First-principles data

## ScPtPd2 (P4/mmm)
MN12-SX results
density of electronic states g(E) within roughly 0.2 eV on either side of the Fermi level: 0.334 states/eV per atom
average Fermi velocity: 7.259 10⁵ m/s

## W2Rh4CuNi (P4/nmm)
MACE-MPA-0 (machine-learned potential) results
atomic volume: 13.9 Å^3/atom

## TaW3Ir2 (Cmmm)
r2SCAN+rVV10 results
formation energy from the elements: -0.20 eV atom⁻¹

## Pd3Co (P63/mmc)
PBEsol results
atomic volume: 13.8 Å^3/atom

## SrGeH6 (No. 166)
PBEsol results
bulk modulus K: 44 GPa

## HfSi6C3Ge4 (No. 8)
PBEsol results
density: 5.322 g/cm^3
average nearest-neighbour interatomic distance: 2.125 angstrom
cell parameter a: 10.92 angstrom
lattice parameter b: 3.058 angstrom
c-axis lattice parameter: 12.59 angstrom
angle between the a and c axes of the conventional cell: 92.54 deg

## PtVMoS6 (No. 8)
r2SCAN+rVV10 results
formation energy from the elements: -0.77 eV atom⁻¹

## Bi2PbO5 (No. 36)
r2SCAN results
atomic volume: 15.6 Å^3/atom

## KNaSr2Cl6 (No. 146), -2.4% biaxial strain in the (10-10) plane
PBEsol results
atomic volume: 29.8 Å^3/atom

## Ir2PbB2 (No. 139), on the lattice of Ir2GaB2
PBEsol results
density of electronic states g(E) within roughly 0.2 eV on either side of the Fermi level: 0.366 states/eV per atom

## AgAuSn8 (No. 21)
PBEsol results
atomic volume: 24.9 Å^3/atom

## Eu2Pd2Ag (No. 15)
HSE12 results
atomic volume: 24.3 Å^3/atom